First-principles data

rev-vdW-DF2 run on Co(CO)2(NO) adsorbed on Co(0001) (remark: a ligand is bound by another atom than usual; some starts fell apart, so it may be short-lived) finished: N–O bond distance in the adsorbate = 1.28 angstrom
DFT-HSE06 run on alpha-quartz SiO2 in P3221, Cd on Si's site, charge -1, spin 1/2, about C1 symmetry, nucleus: Si with 4 O at 1.60 to 1.66 Å, 1.66 Å from the atom with the most spin finished: Voronoi spin population of the atom = -0.004 electrons, l = 0 projected spin population in the atom's PAW sphere = -0.004 electrons, p contribution to the site's PAW-sphere spin magnetisation = -0.009 electrons, d contribution to the site's PAW-sphere spin magnetisation = 0.003 electrons
r²SCAN + Landauer transport run on Ag substituting for Ru at the Σ3 (111)[1-10] symmetric tilt grain boundary in CsCl-type RuAl, 6.49 solute atoms per nm² (remark: this method missed its lab check on pure metals' clean boundaries; the solute hardly binds there; the solute's site lies off the boundary plane; may not be converged) finished: Δγ_GB (specific resistance change from the clean GB) = 0.42 fΩ m², specific resistance = 1.92 fΩ m², ⟨R⟩, average electron reflection probability = 72.7 %, area-normalized Landauer conductance = 0.3785 ×10¹⁵ S/m²
RPBE on rescaled r²SCAN geometries run on Pt2Si in I4/mmm, free-standing 0.7 nm thick (001) film, 5 atomic layers, both faces Si-terminated (remark: not checked against measurements) finished: energy per atom relative to the bulk crystal at 0 K (excess atoms referenced to diamond-structure Si) = 0.250 eV atom⁻¹, surface energy per nominal area at 0 K (excess atoms referenced to diamond-cubic Si) = 0.88 J/m2